Calculated properties

compound	case	method	remark	surface excess energy per unit area relative to the parent crystal, averaged over both sides [J/m2]	excess energy over the monoclinic bulk crystal (space group P21/c) [meV per cation]
a free-standing (111) film of 5 cation layers cut from polar orthorhombic (Pca21) HfO2	polar axis c, in-plane lattice relaxed, with areas as cut, bare	LDA on r²SCAN+rVV10 geometries	not checked against measurements; includes the effect of the field from its faces' net charge	1.592	494.8
a free-standing (011) film of 4 cation layers cut from polar orthorhombic (Pca21) ZrO2	polar axis c, bare, faces named by its polarization as cut	one-shot HSE06 on r²SCAN+rVV10 orbitals and geometries	not checked against measurements; the film left that phase as it relaxed, and what it became depends on the search	1.071	694.5
unsupported 8-cation-layer Hf0.5Zr0.5O2 (112) slab cleaved from the tetragonal P42/nmc phase	indexed on a 3.6 × 3.6 × 5.2 Å cell, Hf and Zr in alternate planes, 1×2 cell, bare	one-shot HSE06 on r²SCAN+rVV10 orbitals and geometries	not checked against measurements; the film left that phase as it relaxed, and what it became depends on the search	1.390	523.5